formula	space group	system	theory	remark	substitutional energy [eV]
TaNb2AlB8	P6/mmm	Ti substituting for Ta, 1 in 4	LDA	doubtful: it includes the strain energy of another functional's geometry	-1.46
Cu2ZnAlSe4	No. 121	Al-site Pb, substituted fraction x = 1/4	HSE	-	1.61